At the HSE06 level, CdSnAt4 (P21/m) (remark: doubtful: it includes the strain energy of another functional's geometry) shows a mixing enthalpy with respect to R-3m CdAt<sub>2</sub> and R-3m SnAt<sub>2</sub> of 9.507 meV atom⁻¹.